Simulation summary

crystal & symmetry & method & result \\
\hline
Rb$_{2}$ThPuS$_{4}$ & No. 10 & r²SCAN+rVV10 & field gradient Vzz (Th) 14.2 ×10²¹ V/m²; field gradient's asymmetry (Th) 0.71; quadrupole coupling size (Th) 1067 MHz; highest NQR line (Th) 296 MHz \\
ScMnCu4 & F-43m & DFT-r2SCAN & field gradient Vzz (Sc) 0.00 ×10²¹ V/m²; field gradient Vzz (Mn) 0.00 ×10²¹ V/m²; field gradient Vzz (Cu) -3.55 ×10²¹ V/m²; field gradient's asymmetry (Cu) 0.00; quadrupole coupling size (Cu) 18.9 MHz; highest NQR line (Cu) 9.43 MHz \\